Compound & Space group & Functional & Bulk modulus B$_{0}$ [GPa] \\
\hline
SnCN$_{2}$ & R$\bar{3}$m & r2SCAN+rVV10 & 65 \\